At the r²SCAN level, Ta2LaGe2 (space group I4/mmm) ((100)-plane biaxial strain: +1.5%) shows a density of states N(E) averaged over approximately E_F ± 0.2 eV of 0.304 states/eV per atom, an E_strained − E_unstrained of 3.882 meV/atom and an average in-plane normal stress (+ tensile, − compressive) of 1.954 GPa. According to revTPSS, NbAl2BaO6 (space group I-42m) (at p = 6 GPa) has a density of states N(E) averaged over approximately E_F ± 0.2 eV of 0.483 states/eV per atom. According to r²SCAN, NiPt6Co2 (space group Fmmm) has a density of states N(E) averaged over approximately E_F ± 0.2 eV of 0.734 states/eV per atom, a spin polarization near the Fermi level of -51.86 % and a highest spin magnetic moment among all atomic sites of 2.237 Bohr magnetons. At the GGA-PBEsol level, NiAs-type NbS (space group P63/mmc) (-0.75% uniaxial strain along [11-20]) shows a density of states N(E) averaged over approximately E_F ± 0.2 eV of 0.660 states/eV per atom, an average Fermi velocity of 5.220 10⁵ m/s, an E_strained − E_unstrained of 0.380 meV/atom and a σ (uniaxial, tension positive) of -1.195 GPa. According to r²SCAN+rVV10, TiTa2Si2C5 (space group P3m1) (at p = 5 GPa) has a density of states N(E) averaged over approximately E_F ± 0.2 eV of 0.305 states/eV per atom. According to HSE, Pd5Ag2Te (space group I4mm) (+2.4% uniaxial strain along [001]) has a density of states N(E) averaged over approximately E_F ± 0.2 eV of 0.269 states/eV per atom, an E_strained − E_unstrained of 2.257 meV/atom and a σ (uniaxial, tension positive) of 1.532 GPa. According to r²SCAN+SOC, Mo2V3NbSi2 (space group Pmm2) (+1% uniaxial deformation along [010]) has a density of states N(E) averaged over approximately E_F ± 0.2 eV of 0.611 states/eV per atom. According to mTASK, NiCaSi2 (space group P6_3/mmc) (uniaxial ε_[0001] = +2%, ε_⊥ = 0) has a density of states N(E) averaged over approximately E_F ± 0.2 eV of 0.255 states/eV per atom. At the GGA-PBEsol level, Cr2V2C3 (space group C2/m) (+1.5% (001) biaxial strain, out-of-plane dimension fixed) shows a density of states N(E) averaged over approximately E_F ± 0.2 eV of 0.674 states/eV per atom, an E_strained − E_unstrained of 7.127 meV/atom and an average in-plane normal stress (+ tensile, − compressive) of 8.297 GPa. According to LDA, TaSn2S6 (space group R-3) (+0.75% shear strain between [11-20] and [0001]) has a density of states N(E) averaged over approximately E_F ± 0.2 eV of 0.231 states/eV per atom. At the HSE level, TaSrO3 (space group Pm-3m) (with the lattice vectors of SrVO3) shows a density of states N(E) averaged over approximately E_F ± 0.2 eV of 0.150 states/eV per atom. At the r²SCAN level, TaNbMo8 (space group P4/m) (-1% biaxial strain in the (100) plane) shows a density of states N(E) averaged over approximately E_F ± 0.2 eV of 0.464 states/eV per atom, an E_strained − E_unstrained of 4.350 meV/atom and an average in-plane normal stress (+ tensile, − compressive) of -4.463 GPa.